First-principles data

N12-SX gives orthorhombic RbO2Cl (Cmcm, no. 63) (+1% (001) biaxial strain, out-of-plane dimension fixed) a theoretical energy gap of 4.40 eV.

GW (G0W0@r2SCAN) predicts that orthorhombic germanium (Cmcm, no. 63) has a theoretical energy gap of 0.74 eV.

revM06 predicts that ThTeF2 (Pmmn) has a theoretical energy gap of 3.70 eV.

HSE12 gives orthorhombic Ir3WO8 (Immm, no. 71) (remark: doubtful) a theoretical energy gap of 0.38 eV.